{"formula": "monoclinic Ga2MgS4", "sg": "C2/c, monoclinic", "xc": "RPBE", "computed smallest valence-to-conduction band separation at the same k-point [eV]": 1.97}
{"formula": "Mo2S3", "sg": "P21/m", "xc": "vdW-DF2", "net magnetic moment μ [Bohr magnetons per atom]": 0.00}